First-principles data

Calculations on the reaction CH3C(O)2CHC(CH3)O* → CH3C(O)2CHC(CH2)O* + H* on Mo(110) with rev-vdW-DF2 (remark: not checked against measurements) yield a reaction energy (each species adsorbed separately) of -0.52 eV.
Calculations on a surface Ru atom (bonded to 9 Ru, and to Zn of the adsorbate; level with the adsorbate-free surface's top heavy atom; one of 3 alike) beside reacted ZnMe2 (split into CH3Zn (on Ru) and CH3 (on Ru)) on bare Ru(0001) (coverage 0.99 per nm²) with r2SCAN+rVV10 (remark: other products may be lower) yield a shortest bond length Ru-Ru of 2.58 Å, a longest bond length Ru-Ru of 2.73 Å and a bond length Ru-Zn (to the adsorbate) of 2.68 Å.
Calculations on interstitial As in ZrO2 (Pca21) with HSE06 (remark: this charge state isn't settled) yield a distance from the As atom to its nearest neighbour, O (charge +5) of 1.79 Å, a distance from the As atom to its nearest neighbour, O (charge +3) of 1.73 Å and a distance from the As atom to its nearest neighbour, O (charge +1) of 1.82 Å.
With r2SCAN-D4//ωB97X-D3(BJ), we obtain for gaseous HfO(OH)2 (name: dihydroxooxohafnium) (remark: not checked against measurements) a vertical ionization energy of 10.07 eV, an adiabatic ionization energy of 9.03 eV, a vertical electron affinity of 1.31 eV, an adiabatic electron affinity of 1.43 eV and an anion vertical detachment energy of 1.53 eV.
With HSE06 on r2SCAN+rVV10 geometries, we obtain for polar orthorhombic (Pca21) Hf0.5Zr0.5O2 with Co on 3.12% of the cation sites and compensating vacancies on 1.56% of the O sites (stress-free, one quasi-random Zr16Hf15CoO63 cell, uniform polarization reversal with the polar and spacer layers swapping roles) (remark: not checked against measurements) a switching barrier of 53.7 meV per formula unit.
Calculations on interstitial H next to interstitial O in β-Ga2O3 (C2/m) (charge +1, at a 3-fold site of O, C1 symmetry, local vibrational mode: the highest of 4, mainly a stretch of O-H) with r²SCAN yield a share of the mode's kinetic energy (on the defect's H) of 0.94 and a share of the mode's kinetic energy (on an O 1.01 Å from the defect's H) of 0.06.
Calculations on a C atom (in C5H10O2; bonded to 4 C) of reacted tBuCOOH (turned into C6H13O2 (with CH3 from the slab, on Si)) on amorphous SiO2 with 4.1 Si-CH3 per nm² (coverage 0.69 per nm²) with PBEsol ΔSCF on r2SCAN+rVV10 geometries (remark: not checked against measurements; one small patch, and a learned potential made the glass; other products may be lower) yield a core-level C 1s binding-energy shift (relative to C bonded to 4 C in gaseous tBuCOOH) of -1.36 eV.
With PBE0-D3(BJ)//ωB97X-D3(BJ), we obtain for the gas-phase dissociative electron attachment e⁻ + TiO(OH) → Ti(OH) + O⁻ (remark: not checked against measurements; a ground state's spin is unsure) a thermochemical threshold energy at 0 K of 5.30 eV.
Calculations on the gas-phase reaction GaH2(SMe) → GaH + MeSH with ωB97M(2)//PBE0-D3(BJ) (remark: not checked against measurements) yield an activation enthalpy at 298 K (one step) of 231.6 kJ/mol.
Calculations on a bilayer of PtSSe (S-Pt-Se from the bottom) on H-MoTe2 sliding from AbA BcA to AbA CaB stacking (sites lettered from the bottom, anions in capitals, strained to a common lattice) with r2SCAN+rVV10 (remark: not checked against measurements) yield an interlayer binding energy (in AbA BcA stacking) of 22.09 meV/Å², a sliding barrier (out of AbA BcA stacking) of 32.86 meV per unit cell, a sliding barrier per area (out of AbA BcA stacking) of 2.975 meV/Å², a sliding barrier (out of AbA CaB stacking) of 15.72 meV per unit cell and a peak interlayer shear stress (out of AbA BcA stacking) of 678 MPa.
Calculations on a cluster of 3 Cu atoms on the bare RuO2(110) surface (lowest form found, unreacted with the surface) with r2SCAN+rVV10 (remark: this method missed its lab check; the slab's magnetism may be an artefact) yield a binding energy per atom against isolated adatoms (positive if bound) of 0.79 eV, an energy to detach one atom as an isolated adatom of 0.84 eV, an energy per atom relative to the bulk metal of 0.89 eV and a binding energy per atom against free atoms (positive if bound) of 3.24 eV.
With transition-state theory on ωB97M-V//r2SCAN+rVV10, we obtain for the reaction [C2H3O2]* + MoCp2H2 → H* + [C2H3O2]MoH(C5H5)2* (MoCp2H2 = bis(cyclopentadienyl)dihydridomolybdenum) at a full inhibitor layer of acetic acid (bound by AcOH + OH* → C2H3O2* + H2O; 5.4 per nm²), less one molecule per cell, on amorphous Al2O3 with 7.2 OH per nm² (1.11 nm² cell, gas at 10 Pa) (remark: not checked against measurements; from a constrained structure, not a true saddle; one patch of a glass that a learned potential made; the product can fall back, so it assumes a further step that takes 1 s; the reference layer relaxed to a lower form; the slab has a lower form; with estimated vibrations) a log10 of the net rate per site in s⁻¹, ignoring competing reactions (150 °C) of -26.1, a log10 of the net rate per site in s⁻¹, ignoring competing reactions (250 °C) of -23.8 and a log10 of the net rate per site in s⁻¹, ignoring competing reactions (350 °C) of -22.2.